First-principles data

Formula & Functional & Real part of the refractive index at 589 nm with the electric field 11° off the a axis & Refractive index along the b axis at 589 nm & 589 nm refractive index for polarization 24° off the c-axis \\
\hline
double perovskite Sr$_2$HoRuO$_6$ & r2SCAN shifted to the HSE06 gap & 2.34 & 2.34 & 2.38 \\